Crystal & System & Theory & ⟨Z*⟩ of Sn [e] & ⟨Z*⟩ of Zr [e] & ⟨Z*⟩ of O [e] \\
\hline
tetragonal (P42/nmc) ZrO2 doped with 6.25 at.% Sn (cation basis) & clamped to the polar phase's (001) plane at 0% biaxial strain, in its own lowest orientation, one quasi-random Zr30Sn2O64 cell & r2SCAN+rVV10 & 4.42 & 5.41 & -2.68 \\